Crystal; Functional; Remark; Thermodynamic threshold energy at 0 K [eV]
the gas-phase dissociative ionization e⁻ + BMe3(OH2) → BMe3⁺ + H2O + 2 e⁻; ωB97M-V//ωB97X-D3(BJ); not checked against measurements; 9.84
gas-phase ion-pair formation e⁻ + InH(OiPr) → InH⁻ + OiPr⁺ (rearranged) + e⁻; ωB97M-V//ωB97X-D3(BJ); not checked against measurements; 7.17
the gas-phase ion-pair formation e⁻ + PCl2(OSiMe3) → PCl2⁻ + OSiMe3⁺ (rearranged) + e⁻; ωB97M-V//ωB97X-D3(BJ); not checked against measurements; 8.79
the gas-phase dissociative ionization e⁻ + P(SiH3)3 → P(SiH3)2⁺ (rearranged) + SiH3 + 2 e⁻; r2SCAN-D4//ωB97X-D3(BJ); not checked against measurements; 10.41